| formula | case | theory | remark | result |
|---|---|---|---|---|
| α-cristobalite SiO2(101) slab bearing 4.9 single silanols (≡Si-OH) per square nanometer of surface | band of the bend of CH bonded to two C and Hf (the 6th highest in wavenumber of 6 such; 6 modes per cell) at the reacting site before the step O-Hf(C5H5)2Cl* + H2O → O-Hf(C5H5)2(OH)* + HCl (earlier: HfCp2Cl2 binds at O-H and loses Cl as HCl), 1.6 nm² cell | r2SCAN+rVV10 | such values missed their lab check in r2SCAN+rVV10 | intensity-weighted ⟨ν̃_harm⟩ 839 1/cm; harmonic vibrational frequency upon H-to-D isotopic substitution 645 1/cm |
| monoclinic hafnium oxide | H_i-La_Hf pair, charge +1, C1 symmetry, local vibrational mode: the highest of 2, mainly a stretch of O-H | r²SCAN | rough, as the stretch pulls hard on its neighbours | harmonic wavenumber 3498 1/cm; harmonic wavenumber with deuterium substituted for the hydrogen atom of the defect 2542 1/cm; ω_harm (¹⁶O→¹⁸O, one O at 0.98 Å from defect H) 3487 1/cm |
| β-Si3N4(0001) functionalized with NH2 at 6.0/nm² and NH at 6.0/nm² | band of the Si-N stretch of NH2 bonded to Si (3 modes per cell) at the reacting site before the step N-H* + SiPh(OMe)3 → N-SiPh(OMe)2* + MeOH, 1.5 nm² cell | GGA-PBEsol | such values missed their lab check in r2SCAN+rVV10 | intensity-weighted ⟨ν̃_harm⟩ 827 1/cm |